| crystal | space group | system | functional | remark | formation enthalpy [eV/atom] |
|---|---|---|---|---|---|
| Al4Ga3As7 | R3m | R3m site ordering, fraction of unlike pairs = 29% | PBE+D3(BJ) | doubtful: it includes the strain energy of another functional's geometry | -0.35 |